First-principles data

| Formula | System | Method | Remark | Result |
|---|---|---|---|---|
| (110) face of bare molybdenum | ordered monolayer of the phosphonic acid C18H39O3P (R-PO(OH)2 → RPO3* + H2, R = octadecyl), 4.77 molecules per nm², 1 per cell | rev-vdW-DF2 | this kind of calculation missed its lab check; such changes were mostly too negative | overlayer-induced change in work function ΔW -1.32 eV |
| clean Cu2O(111) | ordered monolayer of the sulfonic acid C6H6O3S (R-SO3H → RSO3* + H*, R = phenyl, H* on a surface anion), 4.84 molecules per nm², 3 per cell | rev-vdW-DF2 | this kind of calculation missed its lab check; such changes were mostly too negative; a non-stoichiometric surface may be more stable; not every molecule is bonded to the surface; protons moved, so the layer isn't quite the equation's product; includes a rearrangement of the surface | work function change upon coating (vacuum level shift, no band bending) -2.10 eV |
| (110) face of bare tungsten | ordered monolayer of the thiol C11H24S (R-SH → RS* + ½ H2, R = undecyl), 4.04 molecules per nm², 2 per cell | optB88-vdW on rev-vdW-DF2 geometries | this kind of calculation missed its lab check; such changes were mostly too negative; noisy by about 0.05 eV | overlayer-induced change in work function ΔW -1.99 eV |
| adsorbate-free anatase TiO2(101) | ordered monolayer of the thiol C6H6S (R-SH → RS* + H*, R = phenyl, H* on a surface anion), 3.45 molecules per nm², 2 per cell | BEEF-vdW on rev-vdW-DF2 geometries | this kind of calculation missed its lab check; such changes were mostly too negative | work function change upon coating (vacuum level shift, no band bending) -0.43 eV |
| hydroxylated α-Al2O3(0001), with 15.3 bridging OH per nm² | ordered monolayer of the aminosilane C22H49NSi (O-H* + R-SiMe2(NMe2) → O-SiMe2R* + HNMe2, R = octadecyl), 3.41 molecules per nm², 2 per cell | rev-vdW-DF2 | this kind of calculation missed its lab check; such changes were mostly too negative | work function change upon coating (vacuum level shift, no band bending) 0.51 eV |
| bare m-HfO2(001) surface | ordered monolayer of the alcohol C4H10O (R-OH → RO* + H*, R = butyl, H* on a surface anion), 2.53 molecules per nm², 2 per cell | r2SCAN+rVV10 on rev-vdW-DF2 geometries | this kind of calculation missed its lab check; such changes were mostly too negative | work function change upon coating (vacuum level shift, no band bending) -1.14 eV |
| (110) face of bare tantalum | ordered monolayer of the phosphonic acid C18H39O3P (R-PO(OH)2 → RPO3H* + ½ H2, R = octadecyl), 5.21 molecules per nm², 2 per cell | BEEF-vdW on rev-vdW-DF2 geometries | this kind of calculation missed its lab check; such changes were mostly too negative | overlayer-induced change in work function ΔW -2.79 eV |
| α-quartz SiO2(0001) with 9.7 geminal silanols per nm² | ordered monolayer of the aminosilane C16H37NSi (O-H* + R-SiMe2(NMe2) → O-SiMe2R* + HNMe2, R = dodecyl), 1.95 molecules per nm², 2 per cell | BEEF-vdW on rev-vdW-DF2 geometries | this kind of calculation missed its lab check; such changes were mostly too negative | work function change upon coating (vacuum level shift, no band bending) -0.88 eV |
| bare m-WO3(001) surface | ordered monolayer of the thiol C4H10S (R-SH → RS* + H*, R = butyl, H* on a surface anion), 1.84 molecules per nm², 1 per cell | BEEF-vdW on rev-vdW-DF2 geometries | this kind of calculation missed its lab check; such changes were mostly too negative; protons moved, so the layer isn't quite the equation's product | work function change upon coating (vacuum level shift, no band bending) -1.32 eV |
| (111) face of bare silver | ordered monolayer of the thiol C6H6S (R-SH → RS* + ½ H2, R = phenyl), 3.97 molecules per nm², 2 per cell | r2SCAN+rVV10 on rev-vdW-DF2 geometries | this kind of calculation missed its lab check; without the metal adatoms that real thiolates bind; such changes were mostly too negative | overlayer-induced change in work function ΔW -0.48 eV |
| (111) face of bare copper | ordered monolayer of the carboxylic acid C7H5F9O2 (R-COOH → RCOO* + ½ H2, R = 1H,1H,2H,2H-perfluorohexyl), 2.6 molecules per nm², 1 per cell | rev-vdW-DF2 | this kind of calculation missed its lab check; such changes were mostly too negative | overlayer-induced change in work function ΔW -0.23 eV |
| (111) face of bare gold | ordered monolayer of the phosphonic acid C8H19O3P (R-PO(OH)2 → RPO3* + H2, R = octyl), 3.92 molecules per nm², 2 per cell | r2SCAN+rVV10 on rev-vdW-DF2 geometries | this kind of calculation missed its lab check; such changes were mostly too negative; without the herringbone reconstruction | overlayer-induced change in work function ΔW 0.29 eV |
| bare wurtzite ZnO(10-10) | ordered monolayer of the phosphonic acid C8H19O3P (R-PO(OH)2 → RPO3H* + H*, R = octyl, H* on a surface anion), 2.39 molecules per nm², 2 per cell | optB88-vdW on rev-vdW-DF2 geometries | this kind of calculation missed its lab check; such changes were mostly too negative; protons moved, so the layer isn't quite the equation's product | work function change upon coating (vacuum level shift, no band bending) -0.11 eV |
| bare m-ZrO2(-111) surface | ordered monolayer of the carboxylic acid C3H6O2 (R-COOH → RCOO* + H*, R = ethyl, H* on a surface anion), 4.51 molecules per nm², 2 per cell | BEEF-vdW on rev-vdW-DF2 geometries | this kind of calculation missed its lab check; such changes were mostly too negative | work function change upon coating (vacuum level shift, no band bending) -0.79 eV |
| bare TiN(100) | ordered monolayer of the carboxylic acid C5H10O2 (R-COOH → RCOO* + ½ H2, R = butyl), 3.74 molecules per nm², 1 per cell | r2SCAN+rVV10 on rev-vdW-DF2 geometries | this kind of calculation missed its lab check; such changes were mostly too negative | overlayer-induced change in work function ΔW 0.27 eV |
| (0001) face of bare cobalt | ordered monolayer of the phosphonic acid C8H19O3P (R-PO(OH)2 → RPO3H* + ½ H2, R = octyl), 4.76 molecules per nm², 1 per cell | BEEF-vdW on rev-vdW-DF2 geometries | this kind of calculation missed its lab check; such changes were mostly too negative | overlayer-induced change in work function ΔW -1.51 eV |
| bare Ru(0001) | ordered monolayer of the phosphonic acid C2H7O3P (R-PO(OH)2 → RPO3H* + ½ H2, R = ethyl), 4.54 molecules per nm², 2 per cell | BEEF-vdW on rev-vdW-DF2 geometries | this kind of calculation missed its lab check; such changes were mostly too negative | overlayer-induced change in work function ΔW -2.51 eV |
| H-terminated Ge(100)-(2×1) (one H per dimer atom) | ordered monolayer of the alkyne C10H18 (Ge-H* + R-C≡CH → Ge-CH=CHR*, R = octyl), 3.13 molecules per nm², 1 per cell | rev-vdW-DF2 | this kind of calculation missed its lab check; such changes were mostly too negative | work function change upon coating (vacuum level shift, no band bending) -0.77 eV |
| H-terminated Si(111) (one H per surface Si atom) | ordered monolayer of the alkene C6H12 (Si-H* + R-CH=CH2 → Si-CH2CH2R*, R = butyl), 5.21 molecules per nm², 2 per cell | optB88-vdW on rev-vdW-DF2 geometries | this kind of calculation missed its lab check; such changes were mostly too negative | work function change upon coating (vacuum level shift, no band bending) -0.89 eV |